- α-cristobalite GeO2 (space group P41212), +2% biaxial strain in the (110) plane: LDA strain energy 1.481 meV/atom, half-trace of the in-plane stress tensor (compression negative) 0.807 GPa
- Ga3Al2N4As (space group R3m): SevenNet-l3i5 (machine-learned potential) (remark: doubtful: it relaxed to a cell whose proportions differ from the given one's by over 8%) formation energy from the elements -0.66 eV/atom
- ordered KBr0.5Cl0.5 (space group P-6m2): RPA@r²SCAN mixing energy relative to KCl and KBr in the P63/mmc structure 10.53 meV/atom
- HRhS2 (space group Pmn21), ε_biax = +2% in the (010) plane, all other strains zero: DD-RSH-CAM (remark: doubtful: the k-points may have missed a band edge, or a crossing of bands) calculated band gap Eg 1.54 eV
- RbHS (space group Cmcm), under 6 GPa: M06-SX calculated smallest direct gap 4.431 eV
- ordered Mg0.5Zn0.5O (space group P-3m1), under 10 GPa: HSE06+BSE RI at 589 nm (incl. excitons) 1.920
- Sr2AuGa3 (space group P-6m2): PBEsol calculated band gap Eg 0.00 eV
- BaCdCu2O4 (space group Cmmm): HISS calculated band gap Eg 0.00 eV